Cu2O(100) with 5.6 bridging OH per 100 Å² (model for the native oxide on copper), reaction O-H* + Hf(MeCp)2Me(OMe) → O-Hf(MeCp)2Me* + MeOH (Hf(MeCp)2Me(OMe) = methoxo(methyl)bis(methylcyclopentadienyl)hafnium), at a gas pressure of 10 Pa, in a 1.43 nm² simulation cell
functional: transition-state theory on r²SCAN+rVV10
remark: this method missed its lab check on sticking probabilities
Arrhenius activation energy of the reaction from the adsorbed state at 250 °C: 0.49 eV
base-10 logarithm of the Arrhenius A factor for reaction from the adsorbed precursor state in s⁻¹ at 250 °C: 11.3
base-10 logarithm of the unimolecular rate constant from the adsorbed state in s⁻¹ at 250 °C: 6.6
log10 of the rate constant of the reverse reaction in s⁻¹ at 250 °C: 10.1
log10 of the probability of reaction per gas-surface collision at 250 °C: -2.2

the intermediate in the aqueous cleavage of the Si-Si bond of Si(OH)3-SiH3 (a cluster model of silicon) by H3PO4, 3 further explicit waters, etchant at 1 mol/L, associative path; at this point: adduct
functional: ωB97M-V/SMD//B3LYP-D4
Si-Si Wiberg bond order (bond to the leaving group): 0.89
IAO charge on the central Si atom: 1.51 e
IAO partial charge of the leaving silicon atom: 0.29 e

gaseous ZrH3⁻, triplet, anion of: zirconium trihydride
functional: B2GP-PLYP-D3(BJ)//ωB97X-D3(BJ)
remark: the singlet is spin-contaminated, so the true gap may differ much; a ground state's spin is unsure
relative electronic energy of the singlet (triplet = 0): 0.04 eV

(-121) twin boundary in monoclinic HfO2
functional: PBEsol
remark: from thin grains and few k-points, so it can be tenths of an eV off; the two grains' band edges are offset, which narrows the gap
topmost occupied level with respect to the bulk VBM: -0.05 eV
lowest unoccupied state relative to the bulk CB minimum: -0.14 eV